Q: What does HSE06 hybrid DFT give for HfTiAl2 in #123?
A: The formation energy per atom is -0.41 eV/atom.